First-principles data

Crystal  System  Theory  Remark  Result
amorphous-phase Ga₂O₃  one Ar atom, at one cell's bottleneck, in a ring of 5 Ga and 5 O atoms, centred 1.69 Å from the nearest atom of the undisturbed glass, closest contact Ar to O 2.38 Å  transition-state theory on r2SCAN+rVV10  not checked against measurements; a learned potential made the glass; bonds of the glass change; uncertain by an order of magnitude or more; a real film may be far more permeable  log10 of the permeability in mol/(m s Pa) (that cell's, dilute gas, 25 °C) -82.3; log10 of the permeability in mol/(m s Pa) (that cell's, dilute gas, 200 °C) -57.2; log10 of the permeability in mol/(m s Pa) (that cell's, dilute gas, 400 °C) -44.5
amorphous-phase TiSi₂O₆  one CH4 molecule, at one cell's bottleneck, in a ring of 3 Ti, 4 Si and 7 O atoms, centred 2.17 Å from the nearest atom of the undisturbed glass, closest contact H to O 2.09 Å  transition-state theory on r2SCAN+rVV10  not checked against measurements; a learned potential made the glass; uncertain by an order of magnitude or more; a real film may be far more permeable  log10 of the permeability in mol/(m s Pa) (that cell's, dilute gas, 25 °C) -48.9; log10 of the permeability in mol/(m s Pa) (that cell's, dilute gas, 200 °C) -36.4; log10 of the permeability in mol/(m s Pa) (that cell's, dilute gas, 400 °C) -30.1; log10 of the permeability in mol/(m s Pa) (that cell's, dilute gas, 900 °C) -23.5
amorphous SiO2 of ordinary density, built by bond switching  one Xe atom, at one cell's bottleneck, in a ring of 8 Si and 8 O atoms, centred 2.06 Å from the nearest atom of the undisturbed glass, closest contact Xe to O 2.81 Å  transition-state theory on r2SCAN+rVV10  not checked against measurements; the glass is a bond-switching model; uncertain by an order of magnitude or more; a real film may be far more permeable  log10 of the permeability in mol/(m s Pa) (that cell's, dilute gas, 25 °C) -56.7; log10 of the permeability in mol/(m s Pa) (that cell's, dilute gas, 200 °C) -41.1; log10 of the permeability in mol/(m s Pa) (that cell's, dilute gas, 400 °C) -33.2; log10 of the permeability in mol/(m s Pa) (that cell's, dilute gas, 900 °C) -25.1